Computed values

unsupported 6-cation-layer HfO<sub>2</sub> (101) slab cleaved from the tetragonal P42/nmc phase, indexed on a 3.6 × 3.6 × 5.2 Å cell, with 2 H2O taken up on each face, doped with 1 Al for Hf and 1 interstitial H per 45 Å² cell, dopants in the second cation layer at the face with the lower vacuum level before doping by one-shot HSE06 on r²SCAN+rVV10 orbitals and geometries (remark: not checked against measurements; the doped film is only metastable; sensitive to the arrangement of H; the k-mesh can miss a band edge) → IP (face with the higher vacuum level prior to doping) 7.71 eV, IE on the side of the slab with the lower vacuum level before doping 7.78 eV, electron affinity at the face with the higher pre-doping vacuum level 1.68 eV, EA, face with the lower undoped vacuum level 1.76 eV, theoretical electronic band gap (counting any surface states) 6.02 eV
CH<sub>3</sub>OH* → CH<sub>3</sub>O* + H* on EtCp-precovered Rh(111) (1.9 EtCp/nm²), 1.57 nm² cell by RPBE//rev-vdW-DF2 (remark: it binds differently on the clean surface; the clean surface's cell may differ in width) → change in transition-state energy from the clean surface, with both energies relative to the gas 0.21 eV